1. stannous selenide, 2D slab: HSE03 (remark: doubtful: the k-points may have missed a band edge, or a crossing of bands) theoretical VBM–CBM gap 1.09 eV
2. aluminum orthotantalate (space group I4₁/amd, tetragonal): DFT (PBEsol) lowest zone-center optical phonon frequency (negative if imaginary) 136.4 cm^-1
3. MoVS₂Te₂ (space group P6̄m2, hexagonal): PBE+D3(BJ) magnetization M 0.08 μ_B/atom
4. ordered LaSe₀.₇₅S₀.₂₅ (space group Pm3̄m, cubic): PET-OMat-S (machine-learned potential) B0 67 GPa
5. CsTe2S6 (space group R-3m): DFT (PBEsol) density ρ 3.616 g/cm³, mean nearest-neighbour distance 2.658 Å, lattice parameter a 9.098 Å, unit-cell edge length c 22.31 Å, mean distance between the sulfur site and the 2 closest atoms 2.527 Å
6. Sn4S5Se3 (space group P3m1), -1.5% biaxial strain in the (0001) plane: MACE-MPA-0+D3(BJ) (machine-learned potential) strain energy Es 5.234 meV atom⁻¹, avg. in-plane stress (+ = tension) -2.441 GPa
7. tungsten(VI) sulfide (space group P6/mmm, hexagonal): r2SCAN+rVV10 (remark: doubtful: it includes the strain energy of another functional's geometry) relative total energy (P4/ncc phase taken as zero) 336.2 meV atom⁻¹
8. PtSi₅C₅Sn (space group P3m1, trigonal), +2.4% uniaxial strain along [1-100]: DFT (PBEsol) cell volume per atom 12.5 Å³ per atom